1. BaV₂O₆·H₂O (P2₁2₁2₁): SCAN elastic constant C33 33.5 GPa, elastic constant C44 15.3 GPa, elastic constant C66 27.6 GPa
2. rhombohedral dibismuth triselenide (R3̄m): rVV10 elastic constant C33 44.4 GPa, elastic constant C44 23.0 GPa, elastic constant C66 28.4 GPa
3. Ni₃Sn₄ (C2/m): revPBE+D3 (remark: D3 may have made this false) elastic constant C33 185 GPa, elastic constant C44 71.7 GPa, elastic constant C66 52.3 GPa
4. α-AlLiO₆Si₂: r²SCAN elastic constant C33 287 GPa, elastic constant C44 104 GPa, elastic constant C66 83.4 GPa